First-principles data

| crystal | case | functional | remark | result |
|---|---|---|---|---|
| gaseous RuFCl2 | name: dichlorofluororuthenium | ωB97X-D3(BJ) | - | Ru–F distance 1.848 Å; minimum Ru–Cl distance between central atom and ligand 2.170 Å; maximum centre-to-ligand Ru–Cl distance 2.196 Å; Cl–Ru–Cl angle 103 °; smallest angle between Ru–Cl and Ru–F bonds at the same Ru atom 103 °; largest ∠Cl–Ru–F 154 ° |
| the product complex of the gas-phase ligand exchange RuF5 + SiH2Cl2 → RuClF4 + SiH2ClF | quartet | ωB97X-D3(BJ) | - | distance between the Ru and F atoms whose bond is broken in the reaction 2.17 Å; Mayer bond order of the Ru–F bond broken in the reaction 0.24; distance between the Si and Cl atoms whose bond is broken in the reaction 4.25 Å; Mayer bond order of the Si–Cl bond broken in the reaction 0.00; Ru-Cl bond distance (bond that forms during the reaction) 2.21 Å; MBO(Ru–Cl) for the bond formed during the reaction 1.16 |
| pre-reactive complex for gas-phase ligand exchange between RuF5 and SiH2Cl2 to form RuClF4 and SiH2ClF | quartet | ωB97X-D3(BJ) | - | distance between the Ru and F atoms whose bond is broken in the reaction 1.86 Å; Mayer bond order of the Ru–F bond broken in the reaction 0.76; distance between the Si and Cl atoms whose bond is broken in the reaction 2.13 Å; Mayer bond order of the Si–Cl bond broken in the reaction 0.87; Ru-Cl bond distance (bond that forms during the reaction) 2.48 Å; MBO(Ru–Cl) for the bond formed during the reaction 0.55 |
| gaseous RuF2(CO)2 | name: dicarbonyldifluororuthenium | ωB97X-D3(BJ) | a ground state's spin is unsure | center-to-ligand Ru-F separation 1.931 Å; center-to-ligand Ru-C separation 1.806 Å; C–Ru–C angle 86 °; ∠C–Ru–F 101 °; F–Ru–F angle 150 ° |
| gaseous RuF2 | name: ruthenium difluoride | ωB97X-D3(BJ) | - | center-to-ligand Ru-F separation 1.877 Å; F–Ru–F angle 180 ° |
| gaseous RuOF | - | PBE0-D3(BJ) | a ground state's spin is unsure | Ru-L bond length (L = F donor atom, central Ru) 1.829 Å; Ru-L bond length (L = O donor atom, central Ru) 1.612 Å; IAO atomic charge at the Ru centre 0.93 e; Bader partial charge on the central ruthenium atom 1.27 e |
| gas-phase ligand-exchange TS for RuF5 + SiH2Cl2 → RuHF4 + SiHCl2F | quartet path | ωB97X-D3(BJ) | - | distance between the Ru and F atoms of the bond being broken 1.94 Å; Ru-F Mayer bond order (breaking bond) 0.52; distance between the Si and H atoms of the bond being broken 1.64 Å; Si-H Mayer bond order (breaking bond) 0.46; Ru-H distance (forming bond) 1.74 Å; MBO of the forming Ru–H bond 0.46 |
| gaseous RuF2(NH2) | name: amidodifluororuthenium | ωB97X-D3(BJ) | a ground state's spin is unsure | center-to-ligand Ru-F separation 1.853 Å; Ru–N distance 1.805 Å; F–Ru–F angle 126 °; ∠F–Ru–N 117 ° |